formula, system, method, remark, electron Schottky barrier height with polarization pointing away from the interface [eV], Schottky barrier for electrons Φ_Bn (P toward the contact) [eV], hole Schottky barrier height with polarization pointing away from the interface [eV], p-type SBH (polarization into the interface) [eV]
polar Pca2_1 Hf0.5Zr0.5O2(001) slab between the (110) faces of two molybdenum electrodes shorted together, "thickness: 8 cation planes, alloy: ordered, electrodes: bcc Mo strained to the film, model: abrupt, single-domain, P reference: cubic fluorite, top interface: 100% Sc on the outermost cation sites and 1/2 O removed per site, P direction: top to bottom", PBEsol with a finer k-mesh on r²SCAN+rVV10 geometries, the same calculation in HSE06 missed its lab check, 2.25, 1.27, 1.76, 2.74